| crystal | symmetry | theory | remark | formation enthalpy [eV atom⁻¹] |
|---|---|---|---|---|
| monoclinic Sr₆Hg₄Sn₃Ge | C2 | r²SCAN | doubtful: it includes the strain energy of another functional's geometry | -0.6 |
| orthorhombic CdSn₂S₃ | Imm2 | PET-MAD-S 1.6 (machine-learned potential) | doubtful: it includes the strain energy of another functional's geometry | -0.5 |
| monoclinic NaLa₂TlSe₂S₂ | P2/m | WC | - | -1.7 |
| NaLi3Ti4Ir4Sn4 | P-43m | r²SCAN | - | -0.7 |